Calculated properties

BeO in F-43m, at 600 K / r2SCAN / cubic force at classical thermal amplitudes (% of harmonic) 17 / percentage of the inverse lifetime of heat-carrying phonons due to four-phonon collisions 15 / wave-like tunneling share of κ_L in percent 0.00
BaVAs2O8 in P21/c, at 300 K / r²SCAN+U / cubic force at classical thermal amplitudes (% of harmonic) 15 / percentage of the inverse lifetime of heat-carrying phonons due to four-phonon collisions 20 / wave-like tunneling share of κ_L in percent 35
BaMnPF in P4/nmm, at 600 K / r2SCAN / cubic force at classical thermal amplitudes (% of harmonic) 29 / percentage of the inverse lifetime of heat-carrying phonons due to four-phonon collisions 11 / wave-like tunneling share of κ_L in percent 4
InAsTe3 in P21/m, at 300 K / r²SCAN+rVV10 / cubic force at classical thermal amplitudes (% of harmonic) 23 / percentage of the inverse lifetime of heat-carrying phonons due to four-phonon collisions 7 / wave-like tunneling share of κ_L in percent 18